Simulation summary

When La4Mg3Fe [#123] is calculated with DFT-r2SCAN, the mean Bader basin volume (La) is 30.6 Å³, the mean Bader basin volume (Mg) is 29.0 Å³ and the mean Bader basin volume (Fe) is 29.2 Å³.